Simulation summary

Task: estimate the r2SCAN meta-GGA result for Au2Cd (Immm).
Answer: resistivity at 300 K 7.2 μΩ cm

Task: estimate the r2SCAN+rVV10 result for IrLi₂Rh (Pnma).
Answer: net magnetic moment 0.00 μB per atom

Task: estimate the r2SCAN, from the Fermi surface result for ScAuGe (P63mc).
Answer: mean plasma frequency 1.19 eV

Q: What does HSE06, on the structure from r2SCAN+rVV10, of the electrons alone, at long wavelengths give for sodium trifluoroberyllate (NaBeF₃) (Cc)?
A: The refractive index in HSE06 is 1.284 and the birefringence in HSE06 is 0.010.

Q: What does r2SCAN meta-GGA give for BaGe₂Mg₂O₇ (C2/c) (NM calculation)?
A: The computed least direct gap is 4.52 eV.

Task: estimate the DFT (PBEsol) result for BaNi2Si (Pmmn).
Answer: resistivity at 300 K 20.4 μΩ cm

Task: estimate the DD-r2SCANH with spin-orbit coupling result for Mg₂O₆TaTl (R3).
Answer: computed band gap 4.01 eV

Task: estimate the r2SCAN meta-GGA result for InTe (Fm-3m).
Answer: resistivity at 300 K of a square wire 8 nm wide in r2SCAN 35.2 μΩ cm